Computed values

As measured, Ag2FeSiS4 (monoclinic) has a density of 4.242 g/cm³ (single crystal, calculated from X-ray cell). With r²SCAN, we obtain for orthorhombic Ag2FeSiS4 (Pmn21) a ρ of 4.28 g/cm3, an energy above the convex hull of competing phases of 15 meV per atom and a cohesion energy of 3.85 eV per atom.

In the lab, Sc2O3 (Ia-3) shows an electronic permittivity of 3.96 (square of refractive index). With r²SCAN, we obtain for cubic Sc2O3 (Ia-3) an ε∞ (r2SCAN) of 4.26.

Calculations on orthorhombic Zr3NiC (Cmcm) with r²SCAN yield a modulus of rigidity of 76 GPa and a Young's modulus E of 194 GPa.

Calculations on monoclinic ordered CuGaTe1.5Se0.5 (C2) with r2SCAN's bands fitted to HSE06's (with spin-orbit coupling) yield an electronic band gap used (HSE06 hybrid functional, spin-orbit effects included) of 1.18 eV.

With r²SCAN, we obtain for rhombohedral ordered MgSe0.75S0.25 (R3m) a bulk modulus B of 52 GPa.

Calculations on rhombohedral As8Se3 (R-3m) with r2SCAN+D4 yield a ρ of 5.53 g/cm3, an energy above the convex hull of competing phases of 25 meV per atom and a DOS at EF of 0.09 per eV per atom.

Calculations on rhombohedral Bi3AsTe6 (R3m) with r2SCAN's bands fitted to HSE06's (with spin-orbit coupling) yield an electronic band gap used (HSE06 hybrid functional, spin-orbit effects included) of 0.07 eV.

Calculations on monoclinic La8Ru3Ir2 (C2/m) with r²SCAN yield a ρ of 7.64 g/cm3, an energy above the convex hull of competing phases of 36 meV per atom, a cohesion energy of 5.40 eV per atom and a DOS at EF of 0.34 per eV per atom.

With r2SCAN+rVV10, we obtain for hexagonal LaNbGe3 (P63/mmc) a net magnetization of 0.00 μB/atom.

Calculations on orthorhombic NaLiTe (Pnma) with HSE06+D3 yield a net magnetization of 0.00 μB/atom.

With r2SCAN+rVV10, we obtain for monoclinic Nb2Te2Se (C2/m) a net magnetization of 0.00 μB/atom.

Calculations on orthorhombic Mg2HgS3 (Fdd2) with perturbation theory (r2SCAN) yield an ε_inf specified in the AMSET settings of 4.9.